Computed values

We ran r²SCAN on one B atom captured by the Ni monovacancy in dinickel silicide (space group Pnma) (lowest-energy Ni site, B coordinated by 8 Ni, one Si atom moved from its own sublattice to the Ni sublattice) and found that its shortest B-Ni distance is 2.00 Å and its distance of B from the nearest ideal Si site (a vacated one) is 0.36 Å.